DFT results

CuGa5Te8 (P-42m) was studied in r2SCAN+rVV10, where its ΔE_f equals -0.36 eV/atom. Al4Ti8C3O (P-3m1) was studied in r²SCAN (remark: metallic, and in good metals electrons carry most of the heat), where its bulk/shear modulus ratio equals 1.27, its longitudinal wave velocity equals 8.64 km s⁻¹, its transverse speed of sound equals 5.35 km s⁻¹, its average elastic wave velocity v_m equals 5.90 km s⁻¹, its Debye temperature (Θ_D) equals 736 K and its minimum lattice thermal conductivity κ_min equals 1.9 W/m-K. Within r²SCAN, Ba2GdB2O6Cl (P21/m) is found to have a second-order elastic constant C11 of 172 GPa, a second-order elastic constant C12 of 43.8 GPa, a second-order elastic constant C13 of 55.3 GPa, a second-order elastic constant C22 of 147 GPa, a second-order elastic constant C23 of 56.7 GPa and a second-order elastic constant C33 of 83.0 GPa. Within r²SCAN, Ge3Se4 (C2/m) is found to have an interband part of Im ε(ω) at a photon energy of 3 eV of 14 and an interband part of Im ε(ω) at a photon energy of 5 eV of 10. Within r2SCAN+U, RuMnSr4O8 (Cmmm) is found to have a net magnetization of 0.00 μ_B/atom. Within r²SCAN, Mg2Pd5Ag (Pbam) is found to have an average volume per atom of 15.5 Å³ per atom. Ga4CuMg5 (P4/mmm) was studied in r²SCAN, where its mean Bader effective charge Q_B of Mg equals 1.54 e, its mean Bader effective charge Q_B of Cu equals -1.71 e and its mean Bader effective charge Q_B of Ga equals -1.50 e. Within r²SCAN, InZn4Pd3La2 (P-4m2) is found to have a 5d orbital population per La atom (occupied states) of 2.3, a centre of gravity of the occupied La 5d states with respect to the Fermi energy of -2.30 eV, a 4f orbital population per La atom (occupied states) of 0.2, a centre of gravity of the occupied La 4f states with respect to the Fermi energy of -1.73 eV, a 4d orbital population per Pd atom (occupied states) of 9.4 and a centre of gravity of the occupied Pd 4d states with respect to the Fermi energy of -3.22 eV. Within r2SCAN+U+rVV10, C10H32CoN6O16S2 (P-1) is found to have a 2p orbital population per N atom (occupied states) of 3.6, a barycentre of the filled part of the N 2p band referenced to the valence band edge E_v of -5.36 eV, a 1s orbital population per H atom (occupied states) of 0.5, a barycentre of the filled part of the H 1s band referenced to the valence band edge E_v of -6.96 eV, a 3d orbital population per Co atom (occupied states) of 7.2 and a barycentre of the filled part of the Co 3d band referenced to the valence band edge E_v of -2.00 eV. RhLiRb2F6 (Fm-3m) was studied in r²SCAN, where its mean Bader effective charge Q_B of Rb equals 0.91 e, its mean Bader effective charge Q_B of Li equals 0.93 e, its mean Bader effective charge Q_B of Rh equals 1.64 e and its mean Bader effective charge Q_B of F equals -0.73 e. KCrO3F (P1) was studied in r²SCAN, where its calculated bandgap equals 3.03 eV. SnInAg2Te4 (I-42m) was studied in r2SCAN+rVV10, where its average atomic basin volume of silver from Bader analysis equals 25.7 Å^3, its average atomic basin volume of indium from Bader analysis equals 25.4 Å^3, its average atomic basin volume of tin from Bader analysis equals 30.1 Å^3 and its average atomic basin volume of tellurium from Bader analysis equals 42.2 Å^3. CrSc2TeO8 (Cmmm) was studied in r²SCAN, where its G-modulus equals 94.8 GPa, its E equals 245 GPa, its Poisson's ratio equals 0.29, its density equals 4.88 g/cm^3, its bulk modulus (K) equals 192 GPa and its universal anisotropy index A^U equals 2.3. gold(I) chloride (I41/amd) was studied in r2SCAN+rVV10, where its calculated smallest direct gap equals 1.74 eV and its calculated fundamental gap including spin–orbit effects equals 1.38 eV. ordered Mg0.5Zn1.5Hf (P4/mmm) was studied in r²SCAN, where its real part of the dielectric function at 633 nm equals -0.91 and its imaginary relative permittivity (2nk) at 633 nm equals 17. Within r²SCAN, Ga4Ag8Y (I4/mmm) is found to have an interband part of Im ε(ω) at a photon energy of 0.5 eV of 97, an interband part of Im ε(ω) at a photon energy of 0.75 eV of 53, an interband part of Im ε(ω) at a photon energy of 1 eV of 46, an interband part of Im ε(ω) at a photon energy of 1.25 eV of 40, an interband part of Im ε(ω) at a photon energy of 1.5 eV of 30 and an interband part of Im ε(ω) at a photon energy of 2 eV of 19. RbPbAsCl6 (P312) was studied in r2SCAN+rVV10, where its average volume per atom equals 32.5 Å³ per atom. Rh4GeAs3 (Pm) was studied in r²SCAN, where its 4d orbital population per Rh atom (occupied states) equals 8.2, its centre of gravity of the occupied Rh 4d states with respect to the Fermi energy equals -3.25 eV, its 4s orbital population per Ge atom (occupied states) equals 1.4, its centre of gravity of the occupied Ge 4s states with respect to the Fermi energy equals -9.47 eV, its 4p orbital population per Ge atom (occupied states) equals 2.6 and its centre of gravity of the occupied Ge 4p states with respect to the Fermi energy equals -4.19 eV. Within r²SCAN, Zn3PdZr4 (P4/mmm) is found to have a N(E_F) of 0.49 per eV per atom. Within r²SCAN, Sn2RuSc8 (Immm) is found to have a G-modulus of 41.2 GPa, an E of 104 GPa, a Poisson's ratio of 0.27, a density of 4.73 g/cm^3, a bulk modulus (K) of 74.0 GPa and a universal anisotropy index A^U of 0.08. Within r²SCAN, Zn2CuCa2As3 (P63/mmc) is found to have a Cu–As nearest-neighbor distance of 2.40 Å, a Zn–As nearest-neighbor distance of 2.51 Å and a Ca–As nearest-neighbor distance of 3.01 Å. Within r2SCAN+rVV10, Pu2AgRbS4 (Cmcm) is found to have an effective DOS N_v (T = 300 K) of 5.4e+18 cm^-3, an energy offset ΔE to the next same-spin valence band of 0.23 eV and an energy separation between the spin-up and spin-down valence-band maxima of 1.37 eV. Mo2PbTl2O8 (R-3m) was studied in r2SCAN shifted to the HSE06 gap + spin-orbit coupling, where its photon energy at which the direct absorption coefficient reaches 1 μm⁻¹ equals 3.95 eV, its calculated absorption onset relative to the band gap equals 0.02 eV, its photon energy at which the direct absorption coefficient reaches 10 μm⁻¹ equals 4.37 eV, its direct-transition absorption coefficient α(589 nm) equals 0.00 per μm and its theoretical maximum power conversion efficiency of a 0.5 μm thick solar cell from direct absorption equals 0.0 %. InScMgTe3 (Cmcm) was studied in r2SCAN+rVV10, where its ∂E_g/∂p equals -107 meV/GPa, its calculated volume deformation potential of the band gap a_V equals 2.99 eV, its calculated hydrostatic deformation potential of the lowest direct gap (dE/d ln V) equals 2.02 eV and its bulk modulus (K) equals 28.0 GPa.